{"compound": "amorphous Si2N2O surface bearing 1.7 NH2 groups, 3.4 OH groups and 3.4 NH groups per square nanometer", "system": "etch step (*NH)2(*O)Si(OH) + HCl(g) → (*NH)2SiCl(OH) + *OH (HCl breaking the Si-O back bond), Si site, starting coordination 2 O (1.62, 1.66 Å) + 2 N (1.70, 1.73 Å), rupture of the 1.66 Å bond, lateral cell area 1.18 nm²", "method": "rev-vdW-DF2//r2SCAN+rVV10", "remark": "r2SCAN+rVV10 missed its lab check on barriers; a higher saddle may lie on the way; a proton is already shared or passed in the adsorbed state; its edge-sharing tetrahedra may be unusually reactive; one patch of a glass that a learned potential made; one site of one small amorphous model; the saddle covers only a later part of the step; the surface is metastable, as it has a lower form", "activation barrier (from the adsorbed state) [eV]": 1.67}
{"compound": "gaseous TiCl4(PH3)", "system": "name: tetrachloro(phosphine)titanium", "method": "binary-encounter-Bethe (BEB) theory on G0W0 levels//ωB97X-D3(BJ)", "remark": "not checked against measurements", "total electron-impact ionization cross section at 100 eV [Å²]": 21.2, "total electron-impact ionization cross section at 200 eV [Å²]": 16.3, "total electron-impact ionization cross section at 500 eV [Å²]": 9.32, "total electron-impact ionization cross section at 1000 eV [Å²]": 5.59}
{"compound": "WC", "space_group": "No. 187", "system": "WC-type phase, biaxial tension in (11-20), εxx = εyy, σzz = 0, z normal to the plane", "method": "r2SCAN", "remark": "not checked against measurements; in r2SCAN an instability sets in before the peak", "ideal biaxial strength (first peak of the true stress) [GPa]": 69.0, "engineering biaxial strain at the peak stress [%]": 14, "ratio of the ideal strength to the biaxial modulus": 0.075}
{"compound": "a-In-Zn-O (cation ratio In:Zn = 1:2)", "system": "Zn atom (bonded to 4 O; 3.43 Å from the defect) at an O vacancy (charge 0; the missing O was bonded to 4 Zn; nearest metals Zn at 1.6 Å, Zn at 1.7 Å, Zn at 1.8 Å, Zn at 2.4 Å and Zn at 3.4 Å)", "method": "HSE06 on r2SCAN geometries", "remark": "such values missed their lab check; a learned potential made the glass", "quadrupole coupling C_Q of ⁶⁷Zn [MHz]": -25.0}
{"compound": "Al3Zr", "space_group": "I4/mmm", "system": "free-standing 0.44 nm thick (101) film, D023 structure, 9 atomic layers, both faces Al-terminated and cut 0.49 Å above the next Al layer", "method": "r2SCAN", "remark": "the relaxation wasn't fully converged; magnetic here, unlike the bulk, perhaps spuriously", "relaxed interlayer spacing (layers 1 and 2 from the top) [Å]": 0.612, "relaxed interlayer spacing (layers 2 and 3 from the top) [Å]": 0.131, "relaxed interlayer spacing (layers 3 and 4 from the top) [Å]": 0.009}
{"compound": "surface reaction SiHCl3(ad) → SiHCl2(ad) + Cl(ad) on the Si termination of C54-TiSi2(111) in the presence of 13.2 preadsorbed F atoms per nm²", "system": "slab area 1.36 × 10⁻¹⁴ cm² per cell", "method": "harmonic transition-state theory on rev-vdW-DF2", "remark": "this method missed its lab check on clean surfaces' barriers; the surface itself rearranges; the layer rearranges into a lower form than its reference; counts from the reactant's rearranged layer; the search may have missed a lower arrangement of the layer; may include a further rebuilding of the surface; the layer is metastable; may be too fast, as any rise to the separated fragments isn't counted; further bonds break past the saddle", "log10 of the forward rate constant in s⁻¹ (200 °C)": -15.5, "log10 of the forward rate constant in s⁻¹ (300 °C)": -10.7, "log10 of the forward rate constant in s⁻¹ (400 °C)": -7.4}
{"compound": "Co(tmeda)Cl adsorbed on Co/Si-terminated CoSi2(110)", "system": "tmeda: tetramethylethylenediamine", "method": "optB88-vdW//rev-vdW-DF2", "remark": "the same calculation in rev-vdW-DF2 missed its lab check; some starts fell apart, so it may be short-lived", "formation energy (against Co(s), CH4(g), NH3(g), HCl(g) and H2(g)) [eV]": 2.94}
{"compound": "a-Ga-Zn-O (cation ratio Ga:Zn = 1:2)", "system": "O atom (neighbours Ga at 1.83 Å (which has 4 O), Zn at 1.92 Å (3 O), Zn at 2.03 Å (4 O); 2.67 Å from the defect) at an O vacancy holding one H (charge -1; as H on metal; the missing O was bonded to 1 Ga and 3 Zn; nearest metals Zn at 1.3 Å, Ga at 1.7 Å, Zn at 2.0 Å, Zn at 2.1 Å and Zn at 3.2 Å)", "method": "HSE06 on r2SCAN geometries", "remark": "such values missed their lab check; a learned potential made the glass; it may ionize in a larger cell; metals trap two of the electrons, and in HSE06 such forms are almost never as stable as charge +1", "quadrupole coupling C_Q of ¹⁷O [MHz]": 4.33, "field-gradient asymmetry η": 0.31}
{"compound": "a-Ga-Zn-O (cation ratio Ga:Zn = 2:1)", "system": "O atom (neighbours Ga at 1.90 Å (which has 4 O), Ga at 1.91 Å (4 O), Ga at 1.93 Å (4 O); 2.78 Å from the defect) at an O vacancy (charge 0; the missing O was bonded to 2 Ga and 1 Zn; nearest metals Ga at 1.7 Å, Zn at 1.7 Å, Ga at 2.4 Å, Ga at 3.2 Å and Ga at 3.5 Å)", "method": "HSE06 ΔSCF on r2SCAN geometries", "remark": "not checked against measurements; a learned potential made the glass", "core-level O 1s binding-energy shift (relative to its element's mean in the defect-free film) [eV]": 0.90}
{"compound": "Ni", "space_group": "No. 225", "system": "S hopping between interstitial positions, ferromagnetic phase, highest saddle-point configuration of the 3D diffusion pathway, 6 Ni in the first shell of S", "method": "RPBE", "remark": "rough, from a coarse k-mesh", "relaxation volume [Å³]": 20.2}
{"compound": "4H-SiC:Se (P63mc, [Se] = 3.0×10²¹ cm⁻³, 6.25% of Si sites)", "system": "neutral impurity under periodic boundary conditions, cubic-like (k) site surrounded by 4 C, site-symmetry group m (Cs), cell held at the undoped r2SCAN lattice, without spin-orbit coupling", "method": "r2SCAN", "remark": "not checked against measurements; another form is close in energy, and other methods may prefer it; one dopant per cell can't show mixed charge states", "number of free carriers per dopant in the host's bands": 0.00}
{"compound": "TaC", "space_group": "No. 225", "system": "In substitutional on Ta, chemical-potential range limited by precipitation of the pure elements or by vacancies forming spontaneously, without other compounds as competing phases", "method": "optB86b-vdW on r2SCAN geometries", "remark": "not checked against measurements", "solution energy (Ta-rich, In from bulk In) [eV]": 4.44, "solution energy (C-rich, In from bulk In) [eV]": 3.84}
{"compound": "AlInP2", "space_group": "No. 115", "system": "Ir substitutional on Al, dopant-favourable growth limit, (Δμ_Ir, Δμ_Al) = (-1.21, -0.86) eV with respect to the elements", "method": "r2SCAN with HSE06 band edges", "remark": "the defect may not keep this charge in a larger cell; not checked against measurements", "formation energy with Fermi level at valence band top (charge +3) [eV]": 2.56}
{"compound": "hydroxyl-terminated α-Al2O3(0001) at a bridging OH coverage of 15.3 nm⁻²", "system": "C atom (in C7H11NZr; bonded to H, 2 C and Zr; one of 5 alike) of the adsorbed product of the step O-H* + O-Zr(C5H5)(NMe2)2* → (O)2Zr(C5H5)(NMe2)* + HNMe2 (earlier: ZrCp(NMe2)3 binds at O-H and loses NMe2 as HNMe2), surface concentration Γ = 0.73 nm⁻²", "method": "r2SCAN+rVV10", "remark": "the product may have lower forms", "bond length C-H [Å]": 1.08, "bond length C-C [Å]": 1.41, "bond length C-Zr [Å]": 2.76, "height above the adsorbate-free surface's top heavy atom [Å]": 2.7}
{"compound": "beta-Si3N4", "space_group": "No. 176", "system": "vanadium substitutional on Si, spin-3/2 center with charge -2, near-Cs symmetry", "method": "r2SCAN on HSE06 geometries", "net spin on all the N atoms [electrons]": 0.34, "net spin on all the Si atoms [electrons]": 0.23, "net spin on all the V atoms [electrons]": 2.43}
{"compound": "ZrHfO4", "space_group": "No. 7", "system": "N–W defect pair (N(O)–W(Hf)), polar orthorhombic phase, Hf and Zr in alternate (001) planes, charge 0, spin 1/2, on the O site with 2 Hf and 1 Zr at a mean 2.11 Å, about C1 symmetry, nucleus: Zr with 7 O at 2.04 to 2.28 Å, 3.4 Å from the atom with the most spin", "method": "DD-PBE0 on HSE06 geometries", "net spin on the atom (in its Voronoi cell) [electrons]": 0.008}
{"compound": "clean AlN(0001)-2×2 with Al adatoms", "system": "neutral Y atom on Al's site, 1.00 nm² cell", "method": "r2SCAN+rVV10", "remark": "includes a rearrangement of the surface", "change in the cell's outward dipole (with Y in an adatom's place, from the slab with Y in the fifth atomic layer) [e Å]": 0.63, "change in the cell's outward dipole (with Y in the top atomic layer (a site that bears an adatom), from the slab with Y in the fifth atomic layer) [e Å]": 0.13, "change in the cell's outward dipole (with Y in the top atomic layer (a threefold site), from the slab with Y in the fifth atomic layer) [e Å]": 0.19, "change in the cell's outward dipole (with Y in the third atomic layer, from the slab with Y in the fifth atomic layer) [e Å]": 0.17}
{"compound": "amorphous InGaZnO_x (In/Ga/Zn molar ratio 1/1/2)", "system": "Zn atom (bonded to 4 O; 3.31 Å from the defect) at an O vacancy with one H 2.1 Å away (charge -1; as H on metal; the missing O was bonded to 1 Ga and 3 Zn; the metals nearest to the vacant site are Ga at 1.5 Å, Zn at 1.7 Å, Zn at 1.8 Å, Zn at 2.0 Å and Zn at 3.3 Å)", "method": "HSE06 on r2SCAN geometries", "remark": "such values missed their lab check; a learned potential made the glass; it may ionize in a larger cell; metals trap two of the electrons, and in HSE06 such forms are almost never as stable as charge +1", "quadrupole coupling C_Q of ⁶⁷Zn [MHz]": -21.2}
{"compound": "HfS2 (P-3m1) with V on 11.1% of the Hf sites (1.7×10²¹ cm⁻³)", "system": "bulk layered crystal, periodic array of neutral dopants, at the undoped r2SCAN+rVV10 lattice, no spin-orbit coupling", "method": "TASK on r2SCAN+rVV10 geometries", "remark": "not checked against measurements", "mean energy of the minority-spin V d level in the conduction band (above the valence band edge) [eV]": 2.43, "bottom of the minority-spin V d level in the conduction band (above the valence band edge) [eV]": 1.68, "top of the minority-spin V d level in the conduction band (above the valence band edge) [eV]": 3.63, "filling of the minority-spin V d level in the conduction band [%]": 0.0, "share on V of the minority-spin V d level in the conduction band [%]": 57}
{"compound": "amorphous InGaZnO_x (In/Ga/Zn molar ratio 3/1/1)", "system": "Zn atom (bonded to 5 O; 4.00 Å from the defect) at an O vacancy holding one H (charge +1; as H on metal; the missing O was bonded to 1 In and 2 Ga; nearest metals Ga at 1.9 Å, Ga at 2.2 Å, In at 2.8 Å, In at 3.4 Å and In at 3.5 Å)", "method": "r2SCAN", "remark": "not checked against measurements; a learned potential made the glass; without the cell's charged background, about 0.2 eV higher per unit of positive charge; with the core hole its sign may differ", "initial-state Zn 1s binding-energy shift (relative to its element's mean in the defect-free film) [eV]": -0.42, "initial-state Zn 1s binding-energy shift (relative to the same atom without the defect) [eV]": -0.16}
{"compound": "OH-terminated α-cristobalite SiO2(101) with 4.9 single Si-OH groups per nm²", "system": "band of the O-H stretch of hydrogen-bonded OH bonded to Si (mixed with the O-H stretch of hydrogen-bonded OH bonded to Ge; the lower in wavenumber of 2 such; one mode per cell) at the reacting site before the step Ge-O-H* + HfCl4 → Ge-O-HfCl3* + HCl (earlier: GeCl4 binds at O-H and loses Cl as HCl, then H2O replaces the grafted group's Cl with OH, releasing HCl (three times)), computational cell 1.6 nm² in area", "method": "rev-vdW-DF2", "remark": "such values missed their lab check in r2SCAN+rVV10", "harmonic wavenumber [cm-1]": 3295}
{"compound": "bare (111)-oriented aluminum surface", "system": "C atom (in C4F4; bonded to F and 2 C; C-F 1.35 Å, C-C 1.35 to 1.45 Å) of reacted hexafluorobutadiene (split into 2 × F (on Al) and C4F4 (on Al)), surface concentration Γ = 0.91 nm⁻²", "method": "RPBE ΔSCF on r2SCAN+rVV10 geometries", "remark": "its lab check passed, but had no case like this; other products may be lower", "core-level C 1s binding energy (from the Fermi level, calibrated to one measured line) [eV]": 286.10}
{"compound": "Nd-doped polar orthorhombic ZrO2 (Pca2₁) with Nd on 6.25% of cation sites and charge-compensating vacancies on 1.56% of O sites", "system": "ε = -2% (biaxial), (001) film, Zr30Nd2O63 SQS supercell, uniform P reversal, oxygen moving across the cation planes via a Pbcm structure", "method": "r2SCAN+rVV10", "mean travel of the anions relative to the cations [Å]": 0.694, "effective charge of an anion over its travel [e]": -1.97}
{"compound": "TiZrPb2O6", "space_group": "No. 160", "system": "Au interstitial, chemical potentials referenced to the elemental phases", "method": "r2SCAN with HSE06 band edges", "remark": "a lower state may be missing; not checked against measurements", "formation energy with Fermi level in mid gap [eV]": 3.82, "most stable charge with Fermi level in mid gap [e]": 1}